Computed values

## Si dangling bond (backed by three C) with added Br near the interface of nitrided SiO2 on the polar faces of 4H-SiC, 0.7 Å deep on the 4H-SiC side of interface 1, nitrided SiO$_{2}$/Si-face 4H-SiC(0001)
HISS results
remark: one site in one model; the site was built around H, so may be tight; a lower structure may be missing; its depth differs with its charge; not checked against measurements
reaction energy of defect passivation against molecular Br$_{2}$, with the Fermi level half the band gap above the 4H-SiC valence band edge (positive if endothermic, negative if exothermic): -2.25 eV
defect passivation reaction energy from HBr evolving 1/2 H$_{2}$, exothermic negative, E$_{F}$ at midgap of 4H-SiC: -1.69 eV